We ran GGA-PBEsol on Au2 Cu1 (space group #139) and found that its electrical resistivity of a square nanowire 8 nm wide at 300 K is 12.4 micro-ohm cm.
When melonite (nickel ditelluride) is calculated with GGA-PBEsol, the electrical resistivity of a square nanowire 8 nm wide at 300 K is 33.5 micro-ohm cm.
We ran GGA-PBEsol on Mo1 Si1 Tc2 (space group #225) and found that its electrical resistivity of a square nanowire 8 nm wide at 300 K is 43.6 micro-ohm cm.
We ran GGA-PBEsol on half-Heusler MgCuBi (space group #216) and found that its electrical resistivity of a square nanowire 8 nm wide at 300 K is 39.1 micro-ohm cm.
We ran GGA-PBEsol on ε-titanium hydride and found that its electrical resistivity of a square nanowire 8 nm wide at 300 K is 37.5 micro-ohm cm.
We ran GGA-PBEsol on B1 In1 Ti2 (space group #194) and found that its electrical resistivity of a square nanowire 8 nm wide at 300 K is 23.6 micro-ohm cm.
When B1 H1 La1 Ru1 (space group #129) is calculated with GGA-PBEsol, the electrical resistivity of a square nanowire 8 nm wide at 300 K is 120.0 micro-ohm cm.
When Li2Al5H (space group R-3m) is calculated with GGA-PBEsol, the electrical resistivity of a square nanowire 8 nm wide at 300 K is 13.2 micro-ohm cm.
We ran GGA-PBEsol on In2 Rh1 (space group #225) and found that its electrical resistivity of a square nanowire 8 nm wide at 300 K is 20.2 micro-ohm cm.
When Ba2 Pt1 (space group #166) is calculated with GGA-PBEsol, the electrical resistivity of a square nanowire 8 nm wide at 300 K is 63.6 micro-ohm cm.
We ran GGA-PBEsol on Cs1 Cu4 P2 (space group #65) and found that its electrical resistivity of a square nanowire 8 nm wide at 300 K is 18.8 micro-ohm cm.
We ran GGA-PBEsol on Sr2Ga2I (space group P63/mmc) and found that its electrical resistivity of a square nanowire 8 nm wide at 300 K is 91.8 micro-ohm cm.
We ran GGA-PBEsol on YIr2Ge2 (space group I4/mmm) and found that its electrical resistivity of a square nanowire 8 nm wide at 300 K is 24.4 micro-ohm cm.
We ran GGA-PBEsol on In1 Ru1 Y2 (space group #123) and found that its electrical resistivity of a square nanowire 8 nm wide at 300 K is 23.3 micro-ohm cm.
When Au1 Si1 Sr1 (space group #187) is calculated with GGA-PBEsol, the electrical resistivity of a square nanowire 8 nm wide at 300 K is 27.2 micro-ohm cm.
We ran GGA-PBEsol on Bi1 Ru1 Zr1 (space group #216) and found that its electrical resistivity of a square nanowire 8 nm wide at 300 K is 66.9 micro-ohm cm.
We ran GGA-PBEsol on L10 PdZn and found that its electrical resistivity of a square nanowire 8 nm wide at 300 K is 12.0 micro-ohm cm.
We ran GGA-PBEsol on B4 Nb1 Sc1 (space group #191) and found that its electrical resistivity of a square nanowire 8 nm wide at 300 K is 23.2 micro-ohm cm.
We ran GGA-PBEsol on N4 S1 Sc5 (space group #166) and found that its electrical resistivity of a square nanowire 8 nm wide at 300 K is 39.2 micro-ohm cm.
We ran GGA-PBEsol on Au1 Rh1 Zn2 (space group #123) and found that its electrical resistivity of a square nanowire 8 nm wide at 300 K is 23.4 micro-ohm cm.
When YPt2In (space group P63/mmc) is calculated with GGA-PBEsol, the electrical resistivity of a square nanowire 8 nm wide at 300 K is 33.1 micro-ohm cm.
When In2 Lu1 (space group #191) is calculated with GGA-PBEsol, the electrical resistivity of a square nanowire 8 nm wide at 300 K is 29.9 micro-ohm cm.
We ran GGA-PBEsol on Mg4HgIn (space group P4/mmm) and found that its electrical resistivity of a square nanowire 8 nm wide at 300 K is 13.6 micro-ohm cm.
When Ca2 Mg1 Pd3 (space group #166) is calculated with GGA-PBEsol, the electrical resistivity of a square nanowire 8 nm wide at 300 K is 19.5 micro-ohm cm.
When Lu1 Rh2 Sn1 (space group #139) is calculated with GGA-PBEsol, the electrical resistivity of a square nanowire 8 nm wide at 300 K is 9.6 micro-ohm cm.
We ran GGA-PBEsol on SrIn2 (space group P63/mmc) and found that its electrical resistivity of a square nanowire 8 nm wide at 300 K is 76.3 micro-ohm cm.
We ran GGA-PBEsol on Co1 Ga5 Y1 (space group #123) and found that its electrical resistivity of a square nanowire 8 nm wide at 300 K is 23.7 micro-ohm cm.
When B2 Hf2 In1 (space group #194) is calculated with GGA-PBEsol, the electrical resistivity of a square nanowire 8 nm wide at 300 K is 23.5 micro-ohm cm.
When Al3 Be1 Ca1 (space group #107) is calculated with GGA-PBEsol, the electrical resistivity of a square nanowire 8 nm wide at 300 K is 24.3 micro-ohm cm.
We ran GGA-PBEsol on Ga2 Pa1 Rh1 (space group #63) and found that its electrical resistivity of a square nanowire 8 nm wide at 300 K is 51.6 micro-ohm cm.
When Al1 K1 Sn1 (space group #129) is calculated with GGA-PBEsol, the electrical resistivity of a square nanowire 8 nm wide at 300 K is 54.3 micro-ohm cm.
When MgRh4Al3 (space group Im-3m) is calculated with GGA-PBEsol, the electrical resistivity of a square nanowire 8 nm wide at 300 K is 27.9 micro-ohm cm.